Simulation summary

## SrCuZn3 (Cmcm)
PBEsol results
remark: without LO-TO splitting
top zone-centre optical mode: 206 cm-1

## monoclinic LaCu₃P₂ (C2/m, no. 12), (100)-oriented surface, 6.6 Å film
PBEsol results
⟨dNN⟩: 2.401 Å
film thickness t from the outermost nuclear positions: 4.695 Å
min. internuclear distance: 2.255 Å

## Ni, substitutional Zr dopant, 1 in 27
PET-OMat-S (machine-learned potential) results
substitution energy E_sub: -0.99 eV

## chalcopyrite-type CuPN₂, Ru-on-Cu substitution, 25% Ru
MN15-L results
calculated energy gap between occupied and unoccupied states: 0.000 eV

## hexagonal NaICl₂ (P6₃/mmc, no. 194), Se-on-I substitution, 1 in 8
r²SCAN results
substitution energy E_sub: 1.37 eV

## Cd2Zn4S3Se3 (Pmm2), neutral Se vacancy (site 2 of 3), 24-atom cell
HSE06 results
calculated widest DOS gap near the Fermi level EF: 1.921 eV
calculated energy gap between occupied and unoccupied states: 1.921 eV

## trigonal SrPt₂B (P3₂12, no. 153), Ga-on-B substitution, 1 in 9
HSE06 results
average DOS within approximately ±0.4 eV of the Fermi level: 0.309 states/eV per atom

## ZnAlSbTe (R3m), (11-20) surface, 6.5 Å film
HSE12 results
calculated minimum vertical band gap: 1.491 eV

## tetragonal Sc₆GaN₇ (I4/mmm, no. 139)
PBEsol results
isotropic shear modulus μ (Hill approximation): 156.8 GPa
polycrystalline Young's modulus (Hill): 377.3 GPa
C11: 428.0 GPa
C12: 84.80 GPa
C13: 119.6 GPa

## tetragonal MgNbZn₂ (P4/mmm, no. 123), neutral Mg on the Nb site, 32-atom cell, from the pure elements
vdW-DF-cx results
remark: doubtful: it includes the strain energy of another functional's geometry
defect formation enthalpy ΔHf: 0.39 eV

## orthorhombic Ta₆NbWC₈ (Immm, no. 71), neutral missing Ta atom (site 1 of 3), 32-atom cell
LDA results
average DOS within approximately ±0.4 eV of the Fermi level: 0.309 states/eV per atom

## monoclinic Ag₂In₆Sn (Cm, no. 8), neutral C in an interstitial position, 27-atom cell
PBEsol results
average DOS within approximately ±0.4 eV of the Fermi level: 0.411 states/eV per atom

## monoclinic Sr₆S₅Se (C2/m, no. 12), Sc-on-Sr substitution (site 1 of 2), 1 in 24
r²SCAN results
calculated widest DOS gap near the Fermi level EF: 2.694 eV
calculated energy gap between occupied and unoccupied states: 0.000 eV

## tetragonal CaPt₂Ga₂ (P4/nmm, no. 129), (100)-oriented surface, 8.2 Å film
r2SCAN+rVV10 results
work function Φ: 3.89 eV

## orthorhombic Pd₃Au₃Cu₂ (Immm, no. 71)
HSE06 results
remark: doubtful: it includes the strain energy of another functional's geometry
E_f: -0.19 eV atom⁻¹

## rhombohedral Cr₂GaC (R3̄m, no. 166), (112̄0)-oriented surface, 4.3 Å film
HSE06 results
calculated E_gap: 0.00 eV
measured: bulk Cr2GaC (Cr2AlC type, P63/mmc): band gap = 0 eV (a metal, no gap)

## orthorhombic Cr₉CoIr₂ (Immm, no. 71)
MACE-MPA-0 (machine-learned potential) results
mean atomic volume: 12.1 Å^3/atom

## monoclinic La₃PtCu (C2/m, no. 12)
PBEsol results
average DOS within approximately ±0.2 eV of the Fermi level: 0.938 states/eV per atom
isotropic shear modulus μ (Hill approximation): 17.18 GPa
polycrystalline Young's modulus (Hill): 45.91 GPa
Poisson's ratio (Voigt–Reuss–Hill average): 0.337
polycrystalline longitudinal sound velocity: 2.881 km s⁻¹
isotropic aggregate VS: 1.430 km s⁻¹

## hexagonal ZrTiB₄ (P6/mmm, no. 191), (112̄0)-oriented surface, 9.3 Å film
HSE06 results
calculated E_gap: 0.00 eV

## tetragonal Zr₂CoNi₉ (P4/mmm, no. 123), neutral missing Ni atom (site 1 of 4), 48-atom cell
r²SCAN results
average nearest-neighbor outward relaxation at the defect site: -0.040 Å
maximum host-atom displacement Δr_max: 0.069 Å

## trigonal AuPd₂InSn₂ (P3̄m1, no. 164), (112̄0)-oriented surface, 4.6 Å film
PBEsol results
work function Φ: 4.59 eV

## monoclinic FeNiSe₄ (P2₁/c, no. 14), (010)-oriented surface, 11.6 Å film
LDA results
work function Φ: 4.81 eV

## monoclinic Ti₂Co₃Ir₂Pt (C2/m, no. 12)
r²SCAN results
mean atomic volume: 13.0 Å^3/atom

## TaRu2Pt (P4/mmm), neutral Ta-on-Pt antisite, 32-atom cell
r2SCAN+SOC results
average DOS within approximately ±0.4 eV of the Fermi level: 0.707 states/eV per atom

## tetragonal Fe₆PdPt (P4/mmm, no. 123)
r²SCAN results
remark: doubtful: this method may have relaxed the cell to another structure than the given one
average DOS within approximately ±0.4 eV of the Fermi level: 0.772 states/eV per atom
spin polarization ratio near the Fermi energy: -69.05 %
largest atomic spin magnetic moment: 3.170 μB
orbital moment of the most magnetic element: 0.053 μB
energy of mixing ΔE_mix (reference states: Fe₃Pt and Fe₃Pd, both in space group Pm3̄m): -8.649 meV/atom

## Ti2Si (P-62m), (10-10) surface, 17.7 Å film
LDA results
work function Φ: 3.97 eV

## NbW₂Mo, slab model of the (010) surface, about 9 Å thick (on the ordered crystal's own axes), with V for the outermost Mo
PBEsol results
work function Φ: 4.70 eV

## Co3In2O8 (C2/m), neutral In vacancy, 26-atom cell, from the pure elements
r2SCAN+rVV10 results
remark: doubtful: it includes the strain energy of another functional's geometry
defect formation enthalpy ΔHf: 6.31 eV

## tetragonal Nb₂Au (I4/mcm, no. 140)
MACE-MPA-0 (machine-learned potential) results
E_f: 0.10 eV atom⁻¹

## tetragonal YTi₂Al₄ (I4/mmm, no. 139)
HISS results
calculated E_gap: 0.00 eV

## Y3PTe2 (P-3m1)
HSE06 results
average DOS within approximately ±0.2 eV of the Fermi level: 0.363 states/eV per atom

## tetragonal WO₃ (P4̄2₁m, no. 113), Sc-on-W substitution, 1 in 8
DD-PBE0 results
remark: doubtful
calculated widest DOS gap near the Fermi level EF: 1.451 eV
measured: undoped WO3 (P21/c): band gap = 2.7 eV